Computed values

* V<sub>2</sub>AgLi<sub>3</sub>K<sub>2</sub>O<sub>8</sub> in #81: MACE-MPA-0+D3(BJ) (machine-learned potential) V/N 13 Å3/atom
* Zr2AlN in C2/m: r2SCAN V/N 16 Å3/atom
* Ga<sub>4</sub>InPSb<sub>4</sub> in #160: PBEsol V/N 28 Å3/atom
* In<sub>4</sub>GaAs<sub>2</sub>Sb<sub>3</sub> in #8: PBEsol V/N 31 Å3/atom
* Cd4HgS2Se3 in Cm: r2SCAN V/N 28 Å3/atom
* RbNa2ReO4 in I-4: PBEsol V/N 17 Å3/atom
* IrZr<sub>6</sub>TeSe in #190: r2SCAN V/N 21 Å3/atom
* Li8Te3SeO16 in P2: SCAN V/N 10 Å3/atom
* Ga<sub>6</sub>Y<sub>2</sub>As<sub>3</sub>N<sub>5</sub> in #38: PBEsol V/N 16 Å3/atom
* Ga<sub>4</sub>TeSe<sub>2</sub>S in #10: rev-vdW-DF2 V/N 26 Å3/atom
* Ni<sub>12</sub>W<sub>2</sub>Re in #87: r2SCAN+rVV10 V/N 11 Å3/atom
* Hf4Bi7Sb in I-42m: PET-MAD-S 1.6 (machine-learned potential) V/N 27 Å3/atom
* Pd<sub>4</sub>Se in #43: PET-OMAD-S (machine-learned potential) V/N 15 Å3/atom
* Hg<sub>2</sub>Zn<sub>2</sub>TeSe<sub>3</sub> in #8: Stillinger-Weber (force field) V/N 26 Å3/atom
* ScRuNiSi2 in I-4m2: r2SCAN V/N 15 Å3/atom
* Tl2O2ClBr in Pmm2: r2SCAN+D3(BJ) V/N 22 Å3/atom
* OsW<sub>3</sub>S<sub>4</sub> in #2: HSE06 V/N 16 Å3/atom
* VZrO<sub>4</sub>F in #12: r2SCAN V/N 14 Å3/atom
* Au3Ag2 in I4/mmm: PET-OMat-S (machine-learned potential) V/N 18 Å3/atom
* In<sub>2</sub>Ti in #65: PBEsol V/N 20 Å3/atom
* PtIrSnO<sub>6</sub> in #8: r2SCAN+D3(BJ) V/N 12 Å3/atom
* ordered SiSe<sub>0.25</sub>S<sub>0.75</sub> in #1: r2SCAN+rVV10 V/N 23 Å3/atom
* Ag<sub>2</sub>Se<sub>2</sub>S in #12: PET-OMat-S (machine-learned potential) V/N 24 Å3/atom
* GaIn<sub>3</sub>Te<sub>2</sub>S<sub>2</sub> in #6: r2SCAN+D3(BJ) V/N 30 Å3/atom